Computed values

α-cristobalite SiO2(101) with 4.9 single silanols per nm², band of the O-H stretch of weakly hydrogen-bonded OH bonded to Si (the higher in wavenumber of 2 such; one mode per cell) at the reacting site after the step Mg-O-H* + HfCl4 → Mg-O-HfCl3* + HCl (earlier: MgCp2 binds at O-H and loses Cp as CpH, then H2O replaces the grafted group's Cp with OH, releasing CpH), 1.6 nm² cell by rev-vdW-DF2 (remark: not checked against measurements; the product may have lower forms) => infrared intensity (per cell, field normal to the surface) 3.8 km/mol